With r2SCAN+U+rVV10, we obtain for Fe₂O(SO₄)₂·7H₂O (space group No. 2) an electron occupation of the 3d subshell per iron atom of 5.6, a centroid of the occupied Fe 3d PDOS (E_VBM = 0) of -5.43 eV, an electron occupation of the 1s subshell per hydrogen atom of 0.4, a centroid of the occupied H 1s PDOS (E_VBM = 0) of -6.78 eV, an electron occupation of the 3p subshell per sulfur atom of 1.2 and a centroid of the occupied S 3p PDOS (E_VBM = 0) of -6.14 eV. With r2SCAN+rVV10, we obtain for N2 Po3 Sr6 (space group No. 139) an electron occupation of the 2p subshell per nitrogen atom of 4.9, a centroid of the occupied N 2p PDOS (E_VBM = 0) of -0.68 eV, an electron occupation of the 6p subshell per polonium atom of 5.3 and a centroid of the occupied Po 6p PDOS (E_VBM = 0) of -2.56 eV.